DFT results

According to PET-OMat-S (machine-learned potential), tetragonal Au₉InSn₂ intermetallic (space group P4/mmm) has an elastic stiffness constant C11 of 95.97 GPa, an elastic stiffness constant C12 of 87.33 GPa, an elastic stiffness constant C13 of 83.87 GPa, an elastic stiffness constant C33 of 83.34 GPa and an elastic stiffness constant C44 of -14.76 GPa.